Simulation summary

Formula & Case & Theory & Remark & Lower bound on the orders of magnitude by which uptake is faster on Cu(111) than on SiOCH at 150 °C & Lower bound on the orders of magnitude by which uptake is faster on Cu(111) than on SiOCH at 250 °C & Lower bound on the orders of magnitude by which uptake is faster on Cu(111) than on SiOCH at 350 °C & Upper limit of log10 of the uptake rate on Cu(111) over that on SiOCH at 150 °C & Upper limit of log10 of the uptake rate on Cu(111) over that on SiOCH at 250 °C & Upper limit of log10 of the uptake rate on Cu(111) over that on SiOCH at 350 °C \\
\hline
bare Cu(111) versus methylated amorphous SiO2 (SiOCH model) with 2.8 Si-CH3 per nm² and 1.4 OH per nm² & initial uptake of (ethylcyclopentadienyl)(pyrrolyl)ruthenium after the inhibitor bis(dimethylamino)dimethylsilane (100 Pa; a full layer wherever it stays), precursor at 10 Pa & transition-state theory on optB88-vdW//r²SCAN+rVV10 (no better than guessing on published processes) & r2SCAN+rVV10 missed its lab check on sticking probabilities; first steps on ideal surfaces, not a film's selectivity; one patch of a glass that a learned potential made; the limits are for a further step that takes 1 s or no time; the slab may have a lower form; this approach missed its lab check on selectivity; uptake on Cu(111) may be too high; uptake on SiOCH is rough & 5.6 & 2.9 & 2.0 & 12.7 & 6.8 & 5.2 \\